Simulation summary

We ran r2SCAN meta-GGA on ordered Ta0.4Nb0.6N (R-3m, #166) and found that its heat of formation is -1.06 eV/atom.
We ran DFT (PBEsol) on InGaAlSb3 (P3m1, #156) and found that its heat of formation is -0.07 eV/atom.
We ran revPBE on AlScO3 (Pm-3m, #221) and found that its heat of formation is -2.65 eV/atom.
We ran DFT (PBEsol) on Sr2ZrHfO6 (P4/mbm, #127) and found that its heat of formation is -3.46 eV/atom.
When SrBaTi2O6 (P4/mmm, #123) is calculated with DFT-LDA (remark: doubtful: it includes the strain energy of another functional's geometry), the heat of formation is -3.66 eV/atom.
When KYF2I2 (R3m, #160) is calculated with PBE+D3(BJ), the heat of formation is -2.53 eV/atom.
When Ti3Al5 (Pmmm, #47) is calculated with DFT (PBEsol), the heat of formation is -0.42 eV/atom.
We ran PET-OMat-S (machine-learned potential) on V3Re (P4/mmm) and found that its heat of formation is -0.26 eV/atom.
When ScPb2TaO6 (P4/mmm, #123) (started as P4/mmm) is calculated with r2SCAN meta-GGA, the heat of formation is -2.58 eV/atom.
When rutile hafnium oxide is calculated with BLYP (remark: doubtful: it includes the strain energy of another functional's geometry), the heat of formation is -3.76 eV/atom. Measurements on HfO2 (hafnia) find a formation enthalpy of -1113 kJ/mol (298.15 K).
We ran DFT (PBE) on ordered Hf0.5Ti0.5N (P-6m2, #187) and found that its heat of formation is -1.64 eV/atom.
We ran r2SCAN meta-GGA on SnPb3Se2Te2 (Pm) and found that its heat of formation is -0.51 eV/atom.
We ran revTPSS on Y3AlO6 (R3) (remark: doubtful: it includes the strain energy of another functional's geometry) and found that its heat of formation is -3.39 eV/atom.
We ran PET-OMat-S (machine-learned potential) on Au5Cu3Sn8 (P-3m1, #164) and found that its heat of formation is -0.15 eV/atom.
When HfSnO4 (P-4m2, #115) is calculated with DFT (PBE), the heat of formation is -2.47 eV/atom.
When AlYO3 (P3m1, #156) is calculated with MS2 (remark: doubtful: it includes the strain energy of another functional's geometry), the heat of formation is -3.20 eV/atom. Measurements on AlYO3 (perovskite, Pnma) find a formation enthalpy of -1813.4 kJ/mol (298 K).
We ran DFT (PBE) on ordered Ge0.75Si0.25 (P-4m2, #115) and found that its heat of formation is 0.02 eV/atom.
We ran AM05 on Ga3AlPBi3 (Cm, #8) and found that its heat of formation is -0.01 eV/atom.
When CoNiSi2 (P4/mmm, #123) is calculated with DFT (PBEsol), the heat of formation is -0.45 eV/atom.
When ordered AlSe0.25S0.75 (Pm, #6) is calculated with PET-MAD-S 1.6 (machine-learned potential), the heat of formation is -0.92 eV/atom.
We ran LAK on SnSi3C2Ge2 (Pm, #6) (remark: doubtful: it includes the strain energy of another functional's geometry) and found that its heat of formation is 0.33 eV/atom.
We ran DFT (PBE) on ZrNbCN (P4/mmm, #123) (remark: doubtful: it includes the strain energy of another functional's geometry) and found that its heat of formation is -1.02 eV/atom.
When cubic fluorite tin dioxide is calculated with DFT (PBE), the heat of formation is -1.40 eV/atom. Measurements on SnO2 (tetragonal, P42/mnm) find a formation enthalpy of -577.63 kJ/mol, or -1.9956 eV/atom (298 K).
We ran DFT (PBE) on HgPtO2 (R-3m, #166) and found that its heat of formation is -0.02 eV/atom.